First-principles data

r2SCAN meta-GGA gives CaPuO4 in R-3m a formation energy per atom of -2.98 eV atom⁻¹. r2SCAN meta-GGA predicts that Eu3WO6(BO3) in P6_3 has a net spin moment of 1.29 Bohr magnetons per atom. r2SCAN meta-GGA gives Sr2Ni4SnGe3 in P-4m2 a volume-specific absorption cross-section σ_abs/V of a small sphere in H₂O (400–700 nm) of 28 μm²/μm³ and a volume-specific absorption cross-section σ_abs/V of a small sphere in H₂O (700–1350 nm) of 5.7 μm²/μm³. r2SCAN+U predicts that kosmochlor (NaCrSi2O6) has a density-of-states mass of conduction electrons of 3.4 m_e, an effective density of states in the conduction band at 300 K of 1.5e+20 cm^-3, an energy difference from the first conduction band to the next with the same spin of 0.00 eV, an energy separation to the opposite-spin conduction band minimum of 0.86 eV, a hole eff. mass of 5.0 m_e and a hole DOS effective mass of 4.5 m_e. r2SCAN+U gives Rb2CuCoF6 in Cmmm a net spin moment of 0.00 Bohr magnetons per atom. r2SCAN meta-GGA predicts that Ba2RhNpS6 in C2/m has a calculated energy gap of 0.45 eV. r2SCAN meta-GGA predicts that BaSrNb2O6 in P4/mmm has a density of states at the Fermi energy of 0.25 per eV per atom. r2SCAN meta-GGA predicts that NpOs2Si2 in I4/mmm has a Np 6d orbital occupancy per atom of 2.5, an E_F-referenced center of mass of the occupied Np 6d partial DOS of -3.31 eV, a Np 5f orbital occupancy per atom of 4.0, an E_F-referenced center of mass of the occupied Np 5f partial DOS of -0.97 eV, an Os 5d orbital occupancy per atom of 7.2 and an E_F-referenced center of mass of the occupied Os 5d partial DOS of -2.83 eV. r2SCAN meta-GGA predicts that BaRu3Sn6 in Cmcm has an average QTAIM charge of Ba of 1.26 e, an average QTAIM charge of Ru of -0.73 e and an average QTAIM charge of Sn of 0.15 e. r2SCAN meta-GGA predicts that Ba2SiO4 in Pnma has a band gap pressure coefficient of 54.7 meV/GPa, a calculated band gap volume deformation potential of -3.46 eV, a calculated rate of change of the minimum vertical gap with the natural logarithm of volume of -3.46 eV and a bulk modulus under hydrostatic loading of 63.2 GPa. r2SCAN+rVV10 shifted to the HSE06 gap gives Ce2At3Br3 in P-6 a direct absorption onset at α = 1 μm⁻¹ of 3.27 eV, a calculated absorption onset energy minus bandgap of 0.03 eV, a direct absorption onset at α = 10 μm⁻¹ of 4.14 eV, a direct absorption coefficient at 589 nm of 0.00 per μm and a η_max of an ideal 0.5 μm thick solar cell (direct transitions only) of 0.6 %. r2SCAN meta-GGA gives GaRhMoO6 in P4_2nm a formation energy per atom of -1.71 eV atom⁻¹. r2SCAN meta-GGA predicts that MnCr2Se4 in C2/m has an energy above the ground-state hull of 27 meV/atom, a cohesive energy of 3.77 eV atom⁻¹ and a D_calc of 5.50 g/cm³. r2SCAN+rVV10 predicts that C22H24N2O6S in P1 has a zz component of the S electric-field-gradient tensor in its principal axis system of 3.52 ×10²¹ V/m², a quadrupole asymmetry parameter for sulfur of 0.25, a S quadrupolar coupling magnitude of 5.91 MHz and a max. NQR freq. (S) of 2.99 MHz. r2SCAN meta-GGA gives ZrCo4Zn in F-43m a net spin moment of 0.94 Bohr magnetons per atom. r2SCAN meta-GGA predicts that SrPtCu4 in P-6m2 has a formation energy per atom of -0.26 eV atom⁻¹. r2SCAN+rVV10 shifted to the HSE06 gap gives KPuSnS3 in P2_1/m a calculated absorption onset energy minus bandgap of 0.16 eV, a direct absorption onset at α = 10 μm⁻¹ of 2.89 eV, a direct absorption coefficient at 589 nm of 3.5 per μm and a η_max of an ideal 0.5 μm thick solar cell (direct transitions only) of 22.7 %. r2SCAN meta-GGA predicts that Sr2RhPtGa4 in Amm2 has a Fermi-level DOS including spin-orbit effects of 0.45 per eV per atom. r2SCAN+rVV10 predicts that AgSnAsSe3 in P21/m has an As quadrupolar coupling magnitude of 55.4 MHz and a max. NQR freq. (As) of 27.9 MHz. r2SCAN meta-GGA gives Sc8InGa2 in Immm a density of states at the Fermi energy of 0.58 per eV per atom. HSE06 hybrid DFT predicts that AuHfN in Pmmn has a calculated energy gap of 0.00 eV. r2SCAN meta-GGA predicts that RaAuF6 in P-1 has a net spin moment of 0.00 Bohr magnetons per atom. r2SCAN meta-GGA gives CaYb2O4 in Pnma a Pugh's ratio B/G of 1.68, a longitudinal wave speed c_L of 5.15 km/s, a transverse sound velocity of 2.97 km/s, a mean acoustic wave velocity of 3.29 km/s, a θ_D of 415 K and a κ_L,min of 1.1 W/(m·K). r2SCAN meta-GGA gives LiPaU2S4 in P2/m a S 3p orbital occupancy per atom of 4.4 and an E_F-referenced center of mass of the occupied S 3p partial DOS of -4.77 eV. r2SCAN meta-GGA predicts that ScMgAgAu in F-43m has an unscreened plasma energy of the conduction electrons of 5.77 eV, a first (lowest) plasmon energy of 11.01 eV, a quasi-static Q_LSPR (−ε_1/ε_2) at 633 nm of 0.62, a solar absorptance of an opaque sample of 32 %, a daylight transmission at 10 nm thickness of 44 % and an average interband dielectric loss factor ε″ over the 800–2500 nm band of 34. r2SCAN meta-GGA gives chalcopyrite ZnSnN2 in I-42d a G of 68.5 GPa, a Young's modulus of 178 GPa, a ν of 0.30, a D_calc of 6.53 g/cm³, a bulk modulus under hydrostatic loading of 151 GPa and a universal anisotropy factor A_U of 1.4. r2SCAN+U predicts that CeTiO3Br in C2/m has a spacing between the uppermost valence band and the next one of like spin of 0.00 eV and an energy separation between the spin-up and spin-down valence-band maxima of 2.57 eV. r2SCAN meta-GGA predicts that LiScMgPt in F-43m has an interband imaginary permittivity ε″ at 0.5 eV of 40, an interband imaginary permittivity ε″ at 0.75 eV of 30, an interband imaginary permittivity ε″ at 1 eV of 23, an interband imaginary permittivity ε″ at 1.25 eV of 17, an interband imaginary permittivity ε″ at 1.5 eV of 15 and an interband imaginary permittivity ε″ at 2 eV of 17. r2SCAN+U+rVV10 predicts that NH4CuPO4·H2O in Pmn2_1 has a mean Cu spin magnetic moment including the spin polarization it induces of 1 μ_B. r2SCAN meta-GGA gives YInAl in P-6m2 a zz component of the Y electric-field-gradient tensor in its principal axis system of -4.34 ×10²¹ V/m², a quadrupole asymmetry parameter for yttrium of 0.00, a zz component of the In electric-field-gradient tensor in its principal axis system of 8.65 ×10²¹ V/m², a quadrupole asymmetry parameter for indium of 0.00, an In quadrupolar coupling magnitude of 161 MHz and a max. NQR freq. (In) of 26.9 MHz. r2SCAN meta-GGA gives Li3Er2ScSe6 in C2/m a hole effective mass perpendicular to the ab plane of 0.48 m_e, an effective hole mass parallel to b of 1.2 m_e and a hole effective mass along the a axis of 1.2 m_e. r2SCAN meta-GGA predicts that CsRbTl2F4 in P2/m has a Rb quadrupolar coupling magnitude of 8.38 MHz and a max. NQR freq. (Rb) of 4.41 MHz.